rev-vdW-DF2 gives the fragmentation of Cu(111)-bound SiHOC(CF₃)(CHC(CF₃)(O)) into SiH and hexafluoroacetylacetonate (hfac) adsorbates (hfac: hexafluoroacetylacetonate) a O-Si distance in the transition state (breaking bond) of 2.65 Å, a magnitude of the transition state's imaginary frequency (rigid slab) of 30 cm-1, a net Bader charge on the adsorbate in the transition state of -0.40 e and a zero-point correction to the forward barrier of 0.01 eV.